cubic Laves phase lanthanum dialuminide by PBEsol → bulk modulus K 72 GPa; vs experimental value: bulk modulus = 69 GPa
PbSe (lead selenide), two-dimensional structure by HSE06 → E_vac − E_VBM 4.67 eV